(010)-oriented TaAsP surface in No. 12, 5.0 Å thick layer | MACE-MPA-0 (machine-learned potential) | surface energy γ 1.62 J/m²
(001)-oriented molybdenum(IV) oxide surface in No. 227, 6.1 Å thick layer | DFT-PBEsol | surface energy γ 0.33 J/m²
(0001)-oriented α-gallium sesquioxide surface, 6.8 Å thick layer | revTPSS (remark: doubtful: it includes the strain energy of another functional's geometry) | surface energy γ 0.96 J/m²
lautite (CuAsS) in No. 62, (010)-oriented surface, 3.8 Å thick layer | DFT-PBE | surface energy γ 0.30 J/m²
(11-20)-oriented Sn<sub>4</sub>PbS<sub>3</sub>Te<sub>2</sub> surface in No. 160, 6.5 Å thick layer | DFT-PBE | surface energy γ 0.30 J/m²
ScAlN2 in Pmmn, (010) surface, 8.7 Å film | DFT-PBEsol | surface energy γ 1.17 J/m²
(11-20)-oriented wurtzite magnesium monoxide surface, 9.9 Å thick layer | PET-OMat-S (machine-learned potential) | surface energy γ 1.35 J/m²; vs measured: MgO (Fm-3m): mean surface energy 1 J/m² (298 K, in vacuum)
(010)-oriented Be<sub>2</sub>CdZnTe<sub>3</sub>Se surface in No. 8, 10.3 Å thick layer | PET-MAD-S 1.6 (machine-learned potential) | surface energy γ 0.36 J/m²
(11-20)-oriented zinc germanium dinitride surface in No. 160, 8.0 Å thick layer | DFT-PBEsol | surface energy γ 1.31 J/m²
(11-20)-oriented In<sub>2</sub>NP surface in No. 160, 7.6 Å thick layer | SevenNet-l3i5 (machine-learned potential) | surface energy γ 0.50 J/m²
(010)-oriented HfZr<sub>2</sub>MoC<sub>4</sub> surface in No. 8, 6.5 Å thick layer | PET-OMAD-S (machine-learned potential) | surface energy γ 3.08 J/m²
(010)-oriented MgCdZn<sub>2</sub>O<sub>4</sub> surface in No. 38, 4.0 Å thick layer | PBE+D3(BJ) (remark: doubtful: it includes the strain energy of another functional's geometry) | surface energy γ 2.86 J/m²
(100)-oriented Hf<sub>3</sub>NbN<sub>4</sub> surface in No. 12, 5.2 Å thick layer | PET-OMAD-S (machine-learned potential) | surface energy γ 2.67 J/m²
(001)-oriented CoPdSi<sub>2</sub> surface in No. 4, 4.6 Å thick layer | DFT (r2SCAN) (remark: doubtful: it includes the strain energy of another functional's geometry) | surface energy γ 1.00 J/m²
YAlO3 in R-3c, (11-20) surface, 10.6 Å film | RPBE (remark: doubtful: it includes the strain energy of another functional's geometry) | surface energy γ 0.98 J/m²
(001)-oriented FeSi-type ruthenium monosilicide surface in No. 198, 9.4 Å thick layer | DFT-PBE (remark: doubtful: it includes the strain energy of another functional's geometry) | surface energy γ 2.08 J/m²